Calculations on a Ga atom (neighbours O at 1.83, 1.90, 1.91 and 1.94 Å; H at 1.74 Å; nearest metal In at 3.08 Å; 1.74 Å from the defect) at an O vacancy holding one H (charge +1; as H on metal; the missing O was bonded to 2 In and 2 Ga; nearest metals In at 2.1 Å, Ga at 2.2 Å, Ga at 2.4 Å, In at 2.5 Å and Zn at 2.9 Å) in amorphous In-Ga-Zn-O (In:Ga:Zn = 2:3:1) with LAK on r2SCAN geometries (remark: such values missed their lab check; a learned potential made the glass) yield a ⁷¹Ga quadrupole coupling C_Q (eQV_zz/h) of 22.8 MHz and a quadrupolar asymmetry parameter ηQ of 0.24.
Calculations on a Ga atom (bonded to 4 O; 3.34 Å from the defect) at an O vacancy with one H 2.6 Å away (charge -1; as H on metal; the missing O was bonded to 1 In and 2 Ga; the metals nearest to the vacant site are Ga at 1.4 Å, In at 1.9 Å, Ga at 2.1 Å, Zn at 3.1 Å and Ga at 3.4 Å) in amorphous In-Ga-Zn-O (In:Ga:Zn = 1:4:1) with HSE06 on r2SCAN geometries (remark: such values missed their lab check; a learned potential made the glass; metals trap two of the electrons, and in HSE06 such forms are almost never as stable as charge +1) yield a ⁷¹Ga quadrupole coupling C_Q (eQV_zz/h) of -16.7 MHz.
Calculations on a Ga atom (bonded to 4 O; 2.46 Å from the defect) at interstitial H (charge +1; as a hydroxyl; nearest metals Ga at 2.5 Å, Zn at 2.5 Å, Zn at 2.6 Å, In at 2.8 Å and Ga at 3.0 Å) in amorphous In-Ga-Zn-O (In:Ga:Zn = 1:2:1) with LAK on r2SCAN geometries (remark: such values missed their lab check; a learned potential made the glass) yield a ⁷¹Ga quadrupole coupling C_Q (eQV_zz/h) of 17.5 MHz.
With HSE06 on r2SCAN geometries, we obtain for a Ga atom (bonded to 4 O; 3.66 Å from the defect) at an O vacancy holding one H (charge -1; as H on metal; the missing O was bonded to 2 Ga and 1 Zn; nearest metals Zn at 1.7 Å, Ga at 1.9 Å, Zn at 2.5 Å, Zn at 3.0 Å and Ga at 3.1 Å) in amorphous Ga-Zn oxide (Ga:Zn = 1:1) (remark: such values missed their lab check; a learned potential made the glass; metals trap two of the electrons; includes a lasting rearrangement of the glass; the sign means little, as η is near 1) a ⁷¹Ga quadrupole coupling C_Q (eQV_zz/h) of -20.6 MHz.
With r²SCAN, we obtain for a Ga atom (bonded to 6 O at 1.86 to 2.29 Å) in amorphous oxide of In and Ga in the atomic ratio 1:5 (non-defective cell, melt-quench realization 8) (remark: such values missed their lab check; a learned potential made the glass) a ⁷¹Ga quadrupole coupling C_Q (eQV_zz/h) of -14.3 MHz and a quadrupolar asymmetry parameter ηQ of 0.66.
Calculations on a Ga atom (bonded to 4 O; 2.35 Å from the defect) at an O vacancy holding two H (charge +2; as one H on metal and a hydroxyl; the missing O was bonded to 2 In and 1 Ga; nearest metals Ga at 1.9 Å, In at 2.3 Å, In at 2.4 Å, In at 3.4 Å and Ga at 3.5 Å) in amorphous oxide of In and Ga in the atomic ratio 1:2 with r²SCAN (remark: such values missed their lab check; a learned potential made the glass; includes a lasting rearrangement of the glass; the sign means little, as η is near 1) yield a ⁷¹Ga quadrupole coupling C_Q (eQV_zz/h) of -16.5 MHz and a quadrupolar asymmetry parameter ηQ of 0.94.
Calculations on a Ga atom (bonded to 4 O and 1 H; to 5 O without the defect; 1.88 Å from the defect) at an O vacancy holding one H (charge +1; as H on metal; the missing O was bonded to 2 Ga and 2 Zn; nearest metals Ga at 1.8 Å, Ga at 1.9 Å, Zn at 2.5 Å, Zn at 2.7 Å and Zn at 3.3 Å) in amorphous In-Ga-Zn-O (In:Ga:Zn = 1:1:4) with LAK on r2SCAN geometries (remark: such values missed their lab check; a learned potential made the glass; includes a lasting rearrangement of the glass) yield a ⁷¹Ga quadrupole coupling C_Q (eQV_zz/h) of 17.1 MHz.
With LAK on r2SCAN geometries, we obtain for a Ga atom (bonded to 5 O; 3.19 Å from the defect) at an O vacancy (charge 0; the missing O was bonded to 3 Ga; nearest metals Ga at 1.4 Å, Ga at 1.5 Å, Ga at 2.8 Å, Ga at 3.2 Å and Ga at 3.3 Å) in amorphous Ga2O3 (remark: such values missed their lab check; a learned potential made the glass; the sign means little, as η is near 1) a ⁷¹Ga quadrupole coupling C_Q (eQV_zz/h) of -14.1 MHz.
Calculations on a Ga atom (neighbours O at 1.82, 1.84 and 1.95 Å; H at 1.55 Å; nearest metal Ga at 3.12 Å; 1.55 Å from the defect) at an O vacancy holding one H (charge +1; as H on metal; the missing O was bonded to 3 Ga; nearest metals Ga at 1.8 Å, Ga at 2.1 Å, Ga at 2.9 Å, Ga at 3.1 Å and Ga at 3.7 Å) in amorphous oxide of Ga and Zn in the atomic ratio 5:1 with r²SCAN (remark: such values missed their lab check; a learned potential made the glass; includes a lasting rearrangement of the glass) yield a ⁷¹Ga quadrupole coupling C_Q (eQV_zz/h) of -31.6 MHz and a quadrupolar asymmetry parameter ηQ of 0.79.
Calculations on a Ga atom (bonded to 5 O; to 4 O without the defect; 2.81 Å from the defect) at an O vacancy (charge +2; the missing O was bonded to 1 In and 2 Ga; nearest metals In at 2.2 Å, Ga at 2.4 Å, Ga at 2.8 Å, Ga at 2.9 Å and Zn at 3.0 Å) in amorphous In-Ga-Zn-O (In:Ga:Zn = 1:3:2) with LAK on r2SCAN geometries (remark: such values missed their lab check; a learned potential made the glass; the sign means little, as η is near 1) yield a ⁷¹Ga quadrupole coupling C_Q (eQV_zz/h) of 14.0 MHz.
With r²SCAN, we obtain for a Ga atom (bonded to 4 O at 1.81 to 1.87 Å) in amorphous oxide of Ga and Zn in the atomic ratio 1:2 (non-defective cell, melt-quench realization 7) (remark: such values missed their lab check; a learned potential made the glass) a ⁷¹Ga quadrupole coupling C_Q (eQV_zz/h) of 11.5 MHz and a quadrupolar asymmetry parameter ηQ of 0.69.
Calculations on a Ga atom (bonded to 4 O; 3.96 Å from the defect) at interstitial H (charge -1; as H on metal; nearest metals Ga at 1.6 Å, Zn at 1.8 Å, Ga at 3.0 Å, Ga at 3.1 Å and Ga at 3.2 Å) in amorphous oxide of Ga and Zn in the atomic ratio 2:1 with LAK on r2SCAN geometries (remark: such values missed their lab check; a learned potential made the glass; usually not the lowest form at this charge; includes a lasting rearrangement of the glass) yield a ⁷¹Ga quadrupole coupling C_Q (eQV_zz/h) of 17.8 MHz.
With HSE06 on r2SCAN geometries, we obtain for a Ga atom (bonded to 5 O at 1.86 to 1.98 Å) in amorphous oxide of In and Ga in the atomic ratio 3:1 (non-defective cell, melt-quench realization 6) (remark: such values missed their lab check; a learned potential made the glass; the sign means little, as η is near 1) a ⁷¹Ga quadrupole coupling C_Q (eQV_zz/h) of 9.7 MHz.
Calculations on a Ga atom (bonded to 5 O at 1.85 to 2.13 Å) in amorphous oxide of In and Ga in the atomic ratio 2:1 (non-defective cell, melt-quench realization 4) with HSE06 on r2SCAN geometries (remark: such values missed their lab check; a learned potential made the glass) yield a ⁷¹Ga quadrupole coupling C_Q (eQV_zz/h) of -13.8 MHz.
With r²SCAN, we obtain for a Ga atom (bonded to 4 O at 1.82 to 1.89 Å) (the lower in coupling of 2 such) in amorphous In-Ga-Zn-O (In:Ga:Zn = 3:2:1) (non-defective cell, melt-quench realization 5) (remark: such values missed their lab check; a learned potential made the glass) a ⁷¹Ga quadrupole coupling C_Q (eQV_zz/h) of -20.5 MHz and a quadrupolar asymmetry parameter ηQ of 0.04.
Calculations on a Ga atom (bonded to 4 O at 1.80 to 1.85 Å) in amorphous In-Ga-Zn-O (In:Ga:Zn = 5:1:6) (non-defective cell, melt-quench realization 7) with HSE06 on r2SCAN geometries (remark: such values missed their lab check; a learned potential made the glass) yield a ⁷¹Ga quadrupole coupling C_Q (eQV_zz/h) of -9.3 MHz.